ωB97X-D3(BJ) gives Hf(OH)I3 + H2O → Hf(OH)2I2 + HI (gas-phase protonolysis) a Hf-I distance (reacting bond in the first reactant) of 2.66 Å, a Hf-I Mayer bond order (reacting bond in the first reactant) of 1.17, a Hirshfeld charge on the Hf in the first reactant of 0.53 e, a H-O distance (reacting bond in the second reactant) of 0.96 Å and a H-O Mayer bond order (reacting bond in the second reactant) of 1.00.
ωB97X-D3(BJ) gives an intermediate in the gas-phase formation of Hf(CH3)I3 and Ga(CH3)2I from HfI4 and Ga(CH3)3 via ligand exchange (singlet state, off-pathway, with both old and new bonds present) a Hf-I distance (bond that the reaction breaks) of 2.86 Å, a Hf-I Mayer bond order (bond that the reaction breaks) of 0.70, a Ga-C distance (bond that the reaction breaks) of 2.03 Å, a Ga-C Mayer bond order (bond that the reaction breaks) of 0.81, a Hf-C distance (bond that the reaction forms) of 2.66 Å and a Hf-C Mayer bond order (bond that the reaction forms) of 0.34.